DFT results

[transition-state theory on rev-vdW-DF2//r²SCAN+rVV10] bare Mo(110), reaction MeSH → SMe* + H* (by S-H scission; MeSH = methanethiol), 1.12 nm² cell, gas at 10 Pa (remark: this method missed its lab check on sticking probabilities; with estimated vibrations): log10 k_fwd (k_fwd in s⁻¹, adsorbed reactant) at 250 °C = 12.0
[transition-state theory on optB88-vdW//r²SCAN+rVV10] OH-terminated amorphous Al2O3 (7.2 OH nm⁻²), reaction BuNH2 → C4H10N* + H* (by N-H scission; BuNH2 = butylamine), lateral cell area 1.11 nm², under 10 Pa of gas (remark: r2SCAN+rVV10 missed its lab check on sticking probabilities; one patch of a glass that a learned potential made; the slab has a lower form; with estimated vibrations): log10 k_fwd (k_fwd in s⁻¹, adsorbed reactant) at 250 °C = 0.9
[transition-state theory on HSE06-D3(BJ)//r²SCAN+rVV10] amorphous Si3N4 with 4.3 NH2 and 4.3 NH per nm², reaction Mo(CO)6 → Mo(CO)5* + CO at a full inhibitor layer of butyltrihydroxysilane (bound by Si(nBu)(OH)3 + NH2* → SiC4H11O3* + NH3; 3.4 per nm²), less one molecule per cell,, 1.16 nm² cell, gas at 10 Pa (remark: not checked against measurements; from a constrained structure, not a true saddle; its edge-sharing tetrahedra may be unusually reactive; one patch of a glass that a learned potential made; the reference layer relaxed to a lower form; the slab has a lower form; with estimated vibrations): log10 k_fwd (k_fwd in s⁻¹, adsorbed reactant) at 250 °C = -3.8
[transition-state theory on HSE06-D3(BJ)//r²SCAN+rVV10] OH-covered Cu2O(100) (5.6 bridging OH per nm²), a model for native Cu oxide, reaction HfCp(NMe2)3 → Hf(C5H5)(NMe2)2* + NMe2* (with further changes of bonds; HfCp(NMe2)3 = (cyclopentadienyl)tris(dimethylamido)hafnium), lateral cell area 1.43 nm², under 10 Pa of gas (remark: r2SCAN+rVV10 missed its lab check on sticking probabilities; a lower path may exist; with estimated vibrations): log10 k_fwd (k_fwd in s⁻¹, adsorbed reactant) at 250 °C = 4.5
[transition-state theory on ωB97M-V//r²SCAN+rVV10] OH-terminated amorphous SiO2 (4.1 OH nm⁻²), reaction O-H* + RuCp2 → O-Ru(C5H5)* + CpH (RuCp2 = bis(cyclopentadienyl)ruthenium) at a full inhibitor layer of trimethoxy(propyl)silane (bound by Si(nPr)(OMe)3 + H* → SiC5H13O2* + CH4O; 2.8 per nm²), lateral cell area 1.45 nm², under 10 Pa of gas (remark: not checked against measurements; from a constrained structure, not a true saddle; one patch of a glass that a learned potential made; the slab has a lower form; with estimated vibrations): log10 k_fwd (k_fwd in s⁻¹, adsorbed reactant) at 250 °C = -41.7
[transition-state theory on optB88-vdW//r²SCAN+rVV10] clean Ru(10-10) surface, reaction BuSH → C4H9S* + H* (by C-H scission; BuSH = butanethiol), lateral cell area 0.92 nm², under 10 Pa of gas (remark: r2SCAN+rVV10 missed its lab check on sticking probabilities; its electronic state is in doubt; r2SCAN+rVV10's magnetism here may be an artefact; with estimated vibrations): log10 k_fwd (k_fwd in s⁻¹, adsorbed reactant) at 250 °C = 6.7
[transition-state theory on optB88-vdW//r²SCAN+rVV10] bare TiN(100) slab, reaction [C6H6N]* + HfCl4 → Cl* + [C6H6N]HfCl3 at a full inhibitor layer of aniline (bound by aniline → C6H6N* + ½ H2; 4.5 per nm²), lateral cell area 1.78 nm², under 10 Pa of gas (remark: not checked against measurements; from a constrained structure, not a true saddle; the constraint may raise the top; with estimated vibrations): log10 k_fwd (k_fwd in s⁻¹, adsorbed reactant) at 250 °C = -4.3
[transition-state theory on ωB97M-V//r²SCAN+rVV10] OH-terminated amorphous HfO2 (6.7 OH nm⁻²), reaction O-H* + HfCp2Cl2 → O-Hf(C5H5)Cl2* + CpH (HfCp2Cl2 = dichlorobis(cyclopentadienyl)hafnium) at a full inhibitor layer of acetylacetone (enol) (bound by Hacac + OH* → C5H7O2* + H2O; 3.3 per nm²), lateral cell area 1.19 nm², under 10 Pa of gas (remark: not checked against measurements; from a constrained structure, not a true saddle; one patch of a glass that a learned potential made; with estimated vibrations): log10 k_fwd (k_fwd in s⁻¹, adsorbed reactant) at 250 °C = -27.4